{"compound": "RuWCN", "space_group": "I41md, #109", "method": "HSE06", "cell volume per atom [Å3/atom]": 10.5}
{"compound": "ScLuTe3", "space_group": "Cmc21, #36", "method": "HSE06+D3(BJ)", "cell volume per atom [Å3/atom]": 29.9}
{"compound": "MgCd3SeSTe2", "space_group": "Pm, #6", "method": "HSE12", "cell volume per atom [Å3/atom]": 30.4}
{"compound": "Mg3Cu2In", "space_group": "P4/mmm, #123", "system": "+1.5% equibiaxial strain in (001)", "method": "r²SCAN", "cell volume per atom [Å3/atom]": 17.7}
{"compound": "InGaSTe2", "space_group": "Cc, #9", "system": "-1% equibiaxial strain in (001)", "method": "PET-OMat-S (machine-learned potential)", "cell volume per atom [Å3/atom]": 32.4}
{"compound": "HgZnTe2", "space_group": "I-42d", "system": "at 3 GPa", "method": "HSE06", "cell volume per atom [Å3/atom]": 30.1}
{"compound": "Sb2OSeS", "space_group": "P1, #1", "method": "AM05", "remark": "doubtful: the cells may differ in a second way, such as a distortion that only some of them made, so their differences needn't come from the stated change", "cell volume per atom [Å3/atom]": 24.1}
{"compound": "ZrPt2S5Se", "space_group": "P3m1, #156", "method": "r2SCAN+D3(BJ)", "cell volume per atom [Å3/atom]": 20.1}